{"compound": "cubic PtAl2", "space_group": "#225", "system": "V_Pt–C complex", "method": "r²SCAN+rVV10 on rescaled r²SCAN geometries", "remark": "not checked against measurements; the lowest interstitial has a host atom off its site, which may take a high barrier to reach; in the undisturbed crystal it would dissolve less, bind to vacancies more strongly and perhaps move faster", "log₁₀ c_v for 50% C trapping at 100 °C (c_v in vacancies per host atom)": -30.1, "log₁₀ c_v for 50% C trapping at 400 °C (c_v in vacancies per host atom)": -16.6, "log₁₀ c_v for 50% C trapping at 800 °C (c_v in vacancies per host atom)": -10.3}
{"compound": "tetragonal TiAlN2", "space_group": "#141", "system": "V_N–C complex", "method": "PBEsol on rescaled r²SCAN geometries", "remark": "not checked against measurements", "log₁₀ c_v for 50% C trapping at 100 °C (c_v in vacancies per host atom)": -86.0, "log₁₀ c_v for 50% C trapping at 400 °C (c_v in vacancies per host atom)": -47.6, "log₁₀ c_v for 50% C trapping at 800 °C (c_v in vacancies per host atom)": -29.8}